PBE+D3(BJ) predicts that W$_3$NbS$_7$Se (#6) (under uniaxial strain of +1.5% in the [010] direction) has a maximum first-shell bond length around sulfur of 2.453 Å and an average transverse strain of -0.248 %.
r2SCAN gives Sn4Se5S3 (Cm) (+2% biaxial strain in the (010) plane) a maximum first-shell bond length around sulfur of 2.627 Å and a lattice strain Δd/d$_0$ of the (010) planes of -0.859 %.
r2SCAN+D3(BJ) predicts that Mo$_3$WS$_2$Se$_6$ (#8) ((100) in-plane biaxial strain of -1.5%) has a maximum first-shell bond length around sulfur of 2.400 Å and a lattice strain Δd/d$_0$ of the (100) planes of 0.663 %.
PBE predicts that CaFeOS (Cmc21) (at 2 GPa) has a maximum first-shell bond length around sulfur of 2.316 Å and a volumetric strain of -2.813 %.
rev-vdW-DF2 predicts that WSnS$_2$Se$_2$ (#10) (at 2 GPa) has a maximum first-shell bond length around sulfur of 2.675 Å and a volumetric strain of -4.903 %.
r2SCAN+D3(BJ) gives CuC$_5$N$_3$H$_4$S (#4) (at 4 GPa) a maximum first-shell bond length around sulfur of 1.625 Å and a volumetric strain of -12.68 %.
r2SCAN predicts that ZnHgS$_2$ (#8) ((010) in-plane biaxial strain of +1.5%) has a maximum first-shell bond length around sulfur of 2.576 Å and a lattice strain Δd/d$_0$ of the (010) planes of -1.468 %.
PBE gives Cd4S3Te (Amm2) (+3% biaxial strain in the (010) plane) a maximum first-shell bond length around sulfur of 2.680 Å and a lattice strain Δd/d$_0$ of the (010) planes of -2.541 %.
r2SCAN+D3(BJ) predicts that Mo$_2$SSe$_3$ (#44) ((010) in-plane biaxial strain of -1%) has a maximum first-shell bond length around sulfur of 2.409 Å.
r2SCAN+D3(BJ) predicts that ReMoTa$_2$S$_8$ (#8) ((100) in-plane biaxial strain of +2.4%) has a maximum first-shell bond length around sulfur of 2.484 Å and a lattice strain Δd/d$_0$ of the (100) planes of -1.024 %.
PBE gives La$_4$TeS$_3$O$_4$ (#8) ((100) in-plane biaxial strain of +0.5%) a maximum first-shell bond length around sulfur of 2.444 Å and a lattice strain Δd/d$_0$ of the (100) planes of -0.365 %.
PBE+D3(BJ) predicts that ZrTiSn2S8 (P2/m) (+0.8% biaxial strain in the (001) plane) has a maximum first-shell bond length around sulfur of 2.632 Å and a lattice strain Δd/d$_0$ of the (001) planes of -0.656 %.
r2SCAN gives LiZr2S4 (C2/m) (-2.4% biaxial strain in the (100) plane) a maximum first-shell bond length around sulfur of 2.608 Å and a lattice strain Δd/d$_0$ of the (100) planes of 1.141 %.
LDA gives Ga2S3 (Imm2) a maximum first-shell bond length around sulfur of 2.304 Å.
rev-vdW-DF2 predicts that Ge4STe3 (Pm) (+2% uniaxial strain along [001]) has a maximum first-shell bond length around sulfur of 2.585 Å and an average transverse strain of -0.105 %.
PBE+D3(BJ) predicts that SnSSe (#8) ((001) in-plane biaxial strain of +0.8%) has a maximum first-shell bond length around sulfur of 2.628 Å and a lattice strain Δd/d$_0$ of the (001) planes of -0.855 %.
PBE+D3(BJ) predicts that NbW3S8 (Pmm2) has a maximum first-shell bond length around sulfur of 2.451 Å.
PBEsol predicts that TiSO$_5$ (#62) ((001) in-plane biaxial strain of +1.6%) has a maximum first-shell bond length around sulfur of 1.486 Å and a lattice strain Δd/d$_0$ of the (001) planes of -1.506 %.
PBEsol predicts that F1 O2 Rb1 S1 (No. 11) ((001) plane strained biaxially by +1%) has a maximum first-shell bond length around sulfur of 1.477 Å and a lattice strain Δd/d$_0$ of the (001) planes of -0.476 %.
PBEsol gives Pb$_2$STe (#12) (under uniaxial strain of +1.5% in the [001] direction) a maximum first-shell bond length around sulfur of 3.107 Å and an average transverse strain of -0.478 %.
PBE+D3(BJ) predicts that SnPtS4 (P2/m) (+1% biaxial strain in the (001) plane) has a maximum first-shell bond length around sulfur of 2.586 Å and a lattice strain Δd/d$_0$ of the (001) planes of -0.406 %.
PBE+D3(BJ) gives MoW$_3$S$_8$ (#44) ((010) in-plane biaxial strain of -1.6%) a maximum first-shell bond length around sulfur of 2.398 Å and a lattice strain Δd/d$_0$ of the (010) planes of 0.536 %.
PBEsol predicts that Mn$_4$Li$_{12}$SO$_{11}$ (#38) ((010) in-plane biaxial strain of +1%) (remark: not the ground state) has a maximum first-shell bond length around sulfur of 2.218 Å and a lattice strain Δd/d$_0$ of the (010) planes of -0.437 %.
PBE+D3(BJ) gives In3TeSeS (Cm) (-1% biaxial strain in the (100) plane) a maximum first-shell bond length around sulfur of 2.579 Å and a lattice strain Δd/d$_0$ of the (100) planes of 0.539 %.